DFT results

* H/Si(111) at a coverage of one H on every top-layer Si atom, etch step (*Si)Si(OH)3 + H2O(g) + NH3(g) → *SiH + NH3(g) + Si(OH)4(g) (H2O breaking the last Si-Si back bond, with NH3 as the proton's relay; once the site has reacted with 2 H2O), in-plane cell area of 1.15 nm²: transition-state theory on r2SCAN+rVV10 (remark: this method missed its lab check on barriers; a higher saddle may lie on the way) log10 of the rate constant of crossing the barrier in s⁻¹ (from the adsorbed state, 25 °C) -4.3, log10 of the rate constant of crossing the barrier in s⁻¹ (from the adsorbed state, 250 °C) 2.0, log10 of the rate constant of crossing the barrier in s⁻¹ (from the adsorbed state, 600 °C) 5.4
* β-Si3N4(0001) surface with 6.0 NH2/nm² and 6.0 NH/nm², reaction N-H* + RuCp2 → N-Ru(C5H5)* + CpH (first ligand exchange), surface supercell of 1.50 nm²: transition-state theory on ωB97M-V//r2SCAN+rVV10 (remark: r2SCAN+rVV10 missed its lab check on barriers; the products lie above the transition state) log10 of the rate constant of crossing the barrier in s⁻¹ (from the adsorbed state, 100 °C) -26.9, log10 of the rate constant of crossing the barrier in s⁻¹ (from the adsorbed state, 200 °C) -18.5, log10 of the rate constant of crossing the barrier in s⁻¹ (from the adsorbed state, 300 °C) -13.1, log10 of the rate constant of crossing the barrier in s⁻¹ (from the adsorbed state, 400 °C) -9.2
* clean a-HfO2, etch step SOCl2(g) → Cl (on 1 Hf) + SOCl (on 1 Hf and 1 O) (SOCl2 breaking its S-Cl bond), cell area 1.19 nm²: transition-state theory on ωB97M-V//r2SCAN+rVV10 (remark: not checked against measurements; one patch of a glass that a learned potential made) log10 of the rate constant of crossing the barrier in s⁻¹ (from the adsorbed state, 25 °C) 4.4, log10 of the rate constant of crossing the barrier in s⁻¹ (from the adsorbed state, 250 °C) 7.7, log10 of the rate constant of crossing the barrier in s⁻¹ (from the adsorbed state, 600 °C) 9.4
* a-SiO2 at a surface coverage of 4.1 OH/nm², reaction O-H* + SiH2I2 → O-SiHI2* + H2 (first ligand exchange), simulation cell of area 1.45 nm²: transition-state theory on HSE06-D3(BJ)//r2SCAN+rVV10 with a ωB97M-V cluster correction (remark: r2SCAN+rVV10 missed its lab check on barriers; a lower path may exist; one patch of a glass that a learned potential made) log10 of the rate constant of crossing the barrier in s⁻¹ (from the adsorbed state, 300 °C) -1.9, log10 of the rate constant of crossing the barrier in s⁻¹ (from the adsorbed state, 400 °C) 0.0
* H-covered Si(001)-2×1, reaction GaCH3(g) + H* → GaH(CH3)* (insertion in a surface bond) at a surface Ge atom next to Si, 2.36 nm² cell: transition-state theory on HSE06-D3(BJ)//r2SCAN+rVV10 (remark: not checked against measurements) log10 of the rate constant of crossing the barrier in s⁻¹ (from the adsorbed state, 800 °C) 7.6, log10 of the rate constant of crossing the barrier in s⁻¹ (from the adsorbed state, 1000 °C) 8.3
* clean Si(001)-2×1, reaction AsH3(g) → AsH2* + H* (dissociative adsorption; AsH2 goes to the Si atom and H to the Sn atom) at the two atoms of one dimer (bare Si and bare Sn), 2.36 nm² cell: transition-state theory on r2SCAN+rVV10 (remark: this method missed its lab check on barriers; a lower path may exist) log10 of the rate constant of crossing the barrier in s⁻¹ (from the adsorbed state, 800 °C) 8.7, log10 of the rate constant of crossing the barrier in s⁻¹ (from the adsorbed state, 1000 °C) 9.4
* H-covered 4H-SiC(000-1) with bilayer steps, apart from the reacting sites, reaction CH3* + H* → CH4(g) (recombinative desorption) at two neighbouring atoms of a step's edge (Si-CH3 and Si-H), surface supercell of 2.62 nm²: transition-state theory on ωB97M-V//r2SCAN+rVV10 with a CCSD(T) cluster correction (remark: r2SCAN+rVV10 missed its lab check on barriers; a spin crossing wasn't calculated; a state with two lone dangling bonds may have a lower, spin-polarized form) log10 of the rate constant of crossing the barrier in s⁻¹ (1100 °C) -0.4, log10 of the rate constant of crossing the barrier in s⁻¹ (1350 °C) 1.7, log10 of the rate constant of crossing the barrier in s⁻¹ (1600 °C) 3.3
* Ge(001) 2×1 surface without co-adsorbates, reaction Cl* + H* → HCl(g) (recombinative desorption) at the two atoms of one dimer (Ge-Cl and Sn-H), surface supercell of 2.56 nm²: transition-state theory on HSE06-D3(BJ)//r2SCAN+rVV10 (remark: r2SCAN+rVV10 missed its lab check on barriers; the products lie above the transition state) log10 of the rate constant of crossing the barrier in s⁻¹ (300 °C) 0.1, log10 of the rate constant of crossing the barrier in s⁻¹ (400 °C) 2.1, log10 of the rate constant of crossing the barrier in s⁻¹ (500 °C) 3.5